Computed values

With r2SCAN, we obtain for the (10-10) surface of Ti5Co (P63/mmc) (9.4 Å film) a density of states N(E) averaged over approximately E_F ± 0.2 eV of 1.033 states/eV per atom. Calculations on Ti5Ru6Sb(001) (Immm, No. 71) (t_film = 19.6 Å) with HSE06 yield a density of states N(E) averaged over approximately E_F ± 0.2 eV of 0.365 states/eV per atom. With HSE06, we obtain for Sr2PtIn6 (P-3m1, No. 164) a density of states N(E) averaged over approximately E_F ± 0.2 eV of 0.451 states/eV per atom. Calculations on the (001) surface of IrCo2 (C2/m) (11.6 Å film) with r2SCAN yield a density of states N(E) averaged over approximately E_F ± 0.2 eV of 0.875 states/eV per atom, a degree of spin polarisation around E_F of -50.67 % and a maximum local spin moment of 2.012 μ_B. With HSE06, we obtain for Ti2Nb3N5(100) (C2/m, No. 12) (t_film = 10.2 Å) a density of states N(E) averaged over approximately E_F ± 0.2 eV of 0.318 states/eV per atom. With MS1, we obtain for La2Pd4InAl(10-10) (P-3m1, No. 164) (t_film = 3.9 Å) a density of states N(E) averaged over approximately E_F ± 0.2 eV of 0.701 states/eV per atom. Calculations on a (110) film of LaAu2 (about 8 Å thick, with Cu for the outermost Au) with BLYP yield a density of states N(E) averaged over approximately E_F ± 0.2 eV of 0.822 states/eV per atom. Calculations on the (110) surface of NiBi2 (Pa-3) (9.2 Å film) with LDA yield a density of states N(E) averaged over approximately E_F ± 0.2 eV of 0.585 states/eV per atom.